With r²SCAN, we obtain for a freestanding 1.12 nm (111) film of RuAl [#221] (13 atomic layers, Al-terminated on both sides, ordered Cl adlayer of 6.5 atoms/nm² on the top surface, T = 300 K, transport along [1-21]) (remark: not checked against measurements) a ballistic conductance divided by width (G_b/W) of 11.9 G₀/nm, an area-specific ballistic conductance G_bal/A of 0.822 ×10¹⁵ S/m², a per-area ballistic conductance ratio (G/A)/(G/A)_bulk of 0.601, a σ/σ_bulk (same constant τ) of 0.322 and a ballistic conductance normalized to the clean-film value in the same crystallographic direction of 1.13.
Calculations on a free-standing 1.1 nm thick (100) film of CoSi [P213] (20 atomic layers, both faces Co/Si-terminated and cut 0.87 Å above the next Co/Si layer, with 5.2 F atoms/nm² adsorbed in an ordered layer on the top face, 300 K, current along the more conductive in-plane <100> axis) with r²SCAN (remark: not checked against measurements; magnetic here, unlike the bulk, perhaps spuriously; functionals differ widely on its moments) yield a Sharvin conductance per unit width with E_F shifted by -0.2 eV of 3.42 G₀/nm, a Sharvin conductance per unit width with E_F shifted by -0.1 eV of 3.64 G₀/nm, a Sharvin conductance per unit width with E_F shifted by +0.1 eV of 2.67 G₀/nm and a Sharvin conductance per unit width with E_F shifted by +0.2 eV of 3.09 G₀/nm.
With PBEsol on rescaled r2SCAN geometries, we obtain for a freestanding 0.71 nm (100) film of CoSi₂ [#225] (5 atomic layers, Si-terminated on both sides, ordered N adlayer of 7.1 atoms/nm² on the top surface, T = 300 K, transport along [011]) (remark: not checked against measurements) a Sharvin conductance per unit width with E_F shifted by -0.2 eV of 4.83 G₀/nm, a Sharvin conductance per unit width with E_F shifted by -0.1 eV of 4.54 G₀/nm, a Sharvin conductance per unit width with E_F shifted by +0.1 eV of 4.59 G₀/nm and a Sharvin conductance per unit width with E_F shifted by +0.2 eV of 4.72 G₀/nm.
With r²SCAN, we obtain for a free-standing 0.66 nm thick (100) film of Nb [Im-3m] (4 atomic layers, 300 K, current along [011]) (remark: not checked against measurements; magnetic here, unlike the bulk, perhaps spuriously; functionals differ widely on its moments) a ballistic conductance divided by width (G_b/W) of 8.95 G₀/nm, an area-specific ballistic conductance G_bal/A of 1.04 ×10¹⁵ S/m², a per-area ballistic conductance ratio (G/A)/(G/A)_bulk of 0.566, a σ/σ_bulk (same constant τ) of 0.405 and a relative contribution of the majority spin channel to the total ballistic conductance of 57 %.